Calculated properties

According to r2SCAN ΔSCF on r2SCAN+rVV10 geometries, a Cl atom (bonded to Hf of the surface) of reacted Cl2 (split into Cl (on Hf) and Cl (on O)) on HfO₂(001) (monoclinic, clean surface) (adsorbate coverage of 0.95 per nm²) (remark: not checked against measurements; the surface is metastable, as it has a lower form; other products may be lower) has a Cl 2p3/2 BE shift (reference: Cl attached to Cl in Cl₂ vapor) of -3.85 eV, a Cl 2p3/2 XPS shift, initial-state part (ref. Cl bonded to Cl in Cl₂ gas) of -1.89 eV and a final-state term of the Cl 2p3/2 CLS (ref. Cl bound to Cl in gas-phase Cl₂) of -1.96 eV.

According to HSE06 ΔSCF on r2SCAN+rVV10 geometries, a Cl atom (in BCl2; bonded to B) of reacted BCl3 (split into BCl2 (on Al and O) and Cl (on Al)) on bare amorphous Al2O3 (coverage 0.90 per nm²) (remark: not checked against measurements; one small patch, and a learned potential made the glass; other products may be lower) has a Cl 2p3/2 core-electron binding energy shift (ΔCEBE) relative to Cl bound to B in an isolated BCl₃ molecule of -1.70 eV.

According to r2SCAN ΔSCF on r2SCAN+rVV10 geometries, a Cl atom (bonded to Si and Co of the surface) of reacted TaCl5 (split into Cl3Ta (on Co and Si), Cl (on Si) and Cl (on Co and Si)) on bare CoSi₂(111) slab whose topmost trilayer is Si–Co–Si (adsorbate coverage of 0.91 per nm²) (remark: not checked against measurements; other products may be lower) has a ΔEB(Cl 2p3/2) + Φ(adsorbate-free surface), relative to the average over 5 Cl bonded to Ta in gaseous TaCl₅ of -1.97 eV, an initial-state part of the Cl 2p3/2 shift (relative to Cl bonded to Ta in gaseous TaCl5, a mean over 5 such atoms, after adding the adsorbate-free surface's work function) of 0.54 eV and a final-state (screening) part of the Cl 2p3/2 shift (relative to Cl bonded to Ta in gaseous TaCl5, a mean over 5 such atoms, after adding the adsorbate-free surface's work function) of -2.51 eV.

According to r2SCAN ΔSCF on r2SCAN+rVV10 geometries, a Cl atom (bonded to 3 Ti of the surface) of reacted SiMe3Cl (split into C3H7Si (on Ti), 2 × H (on Ti) and Cl (on Ti)) on bare Ti(0001) (coverage 0.84 per nm²) (remark: not checked against measurements; other products may be lower) has a core-level Cl 2p3/2 binding-energy shift (relative to Cl bonded to Si in gaseous SiMe3Cl, after adding the adsorbate-free surface's work function) of -1.16 eV, an initial-state part of the Cl 2p3/2 shift (relative to Cl bonded to Si in gaseous SiMe3Cl, after adding the adsorbate-free surface's work function) of 1.94 eV and a final-state (screening) part of the Cl 2p3/2 shift (relative to Cl bonded to Si in gaseous SiMe3Cl, after adding the adsorbate-free surface's work function) of -3.10 eV.

At the PBEsol ΔSCF on r2SCAN+rVV10 geometries level, a Cl atom (in Cl4W; bonded to W, and to Ni of the surface; Cl-W 2.31 Å, Cl-surface Ni 2.29 Å) of reacted WCl5 (split into Cl4W (on Ni and Si) and Cl (on Si)) on clean NiSi(010) (Pnma setting, b the shortest axis) (adsorbate coverage of 0.89 per nm²) (remark: not checked against measurements; the thin slab distorts; the surface is metastable, as it has a lower form; other products may be lower) shows a Cl 2p3/2 BE shift (after adding the work function of the surface without adsorbates, reference: Cl attached to H in HCl vapor) of -3.49 eV.

According to HSE06 ΔSCF on r2SCAN+rVV10 geometries, a Cl atom (bonded to Al) of intact adsorbed AlCl3 on ZrO₂(-111) (monoclinic, clean surface) (adsorbate coverage of 0.75 per nm²) (remark: not checked against measurements; at best metastable, as a reacted form is lower) has a Cl 2p3/2 core-electron binding energy shift (ΔCEBE) relative to Cl bound to Al in an isolated AlCl₃ molecule of -2.40 eV.

According to RPBE ΔSCF on r2SCAN+rVV10 geometries, a Cl atom (bonded to Ir of the surface) of reacted SOCl2 (split into ClOS (on Ir and O) and Cl (on Ir)) on Ir(111), with a quarter layer of O in fcc hollows (2×2) (coverage 0.98 per nm²) (remark: not checked against measurements; other products may be lower) has a Cl 2p3/2 BE shift (after adding the work function of the surface without adsorbates, reference: Cl attached to S in SOCl₂ vapor) of -3.24 eV.

According to HSE06 ΔSCF on r2SCAN+rVV10 geometries, a Cl atom (bonded to Nb; accepting 2 H bonds from N; one of 5 alike) of intact adsorbed NbCl5 on β-Si₃N₄ (0001) with surface densities of 6.0 nm⁻² for NH₂ and 6.0 nm⁻² for NH (adsorbate coverage of 0.67 per nm²) (remark: not checked against measurements; less sure, as electrons probably drifted into a level that the hole pulls down) has a Cl 2p3/2 core-level shift vs. the mean of the 5 Cl atoms bonded to Nb in gas-phase NbCl₅ of -2.71 eV.